Calculated properties

crystal	space group	functional	formation enthalpy [eV/atom]
tetragonal Mn3Ni2O8	P4_32_12, no. 96	r2SCAN	-1.70
tetragonal AgCoAs	I4/mmm, no. 139	r²SCAN+rVV10	0.15
orthorhombic CoFe3B3	Cmcm, no. 63	r2SCAN	-0.21
TmCrGe	P-6m2	r2SCAN	-0.49
monoclinic TaTi2Cu3O8	P2/m, no. 10	r2SCAN	-2.27
Hg2Te	Cmcm	r²SCAN+rVV10	-0.04
GdRuO4	Pca21	r2SCAN	-2.21
YAu4P2F	P21/m	r²SCAN+rVV10	-0.85